Calculated properties

Ti3WCu2 (P4/mmm, #123) / GGA-PBEsol / lattice parameter along the a axis: 3.142 angstrom / unit-cell parameter c: 8.884 angstrom / mass density: 8.608 g/cm³ / ⟨dNN⟩: 2.652 angstrom
ScTaCoSi2 (C2/m), at 2 GPa / GGA-PBEsol / mean density of states in a window of roughly ±0.2 eV centred on EF: 0.674 states/eV per atom
Ti2Au2AlGa (P-4m2) / r2SCAN+rVV10 / formation energy: -0.49 eV/atom
Bi3S3O2 (I4/mmm, #139), under 4 GPa pressure / evGW@r2SCAN / calculated electronic band gap: 0.66 eV
TaW4MoC6 (P3m1) / PET-MAD-S 1.6 (machine-learned potential) / bulk modulus B0: 248 GPa
ZrTiIr6 (Fm-3m, #225) / GGA-PBEsol / volume per atom: 14.7 Å^3/atom
Ni5CuGa4 (P4/mmm, #123), ε_biax = -0.8% in the (001) plane / r²SCAN (remark: doubtful) / strain energy Es: 0.195 meV per atom
LaLu5Ru4Ni2 (I4/mmm, #139) / HSE / mean density of states in a window of roughly ±0.4 eV centred on EF: 0.366 states/eV per atom
Ba4SnBr10 (I4/m, #87) / r²SCAN / volume per atom: 37.0 Å^3/atom
Tl6AlGaPtO8 (F-43m) / MACE-MPA-0 (machine-learned potential) / G_VRH: 21.75 GPa / VRH-averaged elastic modulus E: 59.59 GPa / stiffness matrix element C11: 124.0 GPa / stiffness matrix element C12: 52.26 GPa / stiffness matrix element C44: 15.38 GPa / Poisson's ratio (Voigt–Reuss–Hill average): 0.370
Mg3S2Se (Cm, #8) / TM / formation energy: -1.39 eV/atom
Rh2AgGe (P4/mmm, #123), ordered, space group P4/mmm, 33% unlike pairs / SCAN+rVV10 (remark: doubtful: it includes the strain energy of another functional's geometry) / energy relative to the Fm-3m ordering: -97.53 meV per atom
CuScSe2 (P3m1, #156) / GGA-PBEsol / Debye temperature derived from elastic moduli: 290.3 K
Ba4GaTaO8 (Cmmm, #65) / r²SCAN / formation energy: -3.02 eV/atom
Pb3CdSSe3 (P4mm, #99), ε_biax = +0.5% in the (001) plane / WC / volume per atom: 27.0 Å^3/atom
MgLuAg2 (P4/mmm) / r²SCAN / Debye temperature derived from elastic moduli: 231.5 K